Calculations on the reaction Zn-O + CH3OH → Zn-OCH3 + H-O of one molecule with one Zn-O bond in amorphous InGaZnO4 (at one 1.97 Å bond picked for a low transition state, with the attacked Zn bonded to 4 O, and the leaving O to 2 Zn and 2 In at angles of 84°, 113° and 166° to the bond) with rev-vdW-DF2 on r2SCAN+rVV10 geometries (remark: barely checked against measurements; a learned potential made the glass; other bonds change too; probably about 0.2 eV too low, to judge by coupled cluster on molecules; the search is unsure in glasses with a metal; the highest of 2 saddles; includes the molecule's move from another atom, where it may react more easily; a higher saddle may lie on the way) yield an activation barrier (from the molecule's lowest state beside the bond) of 0.02 eV.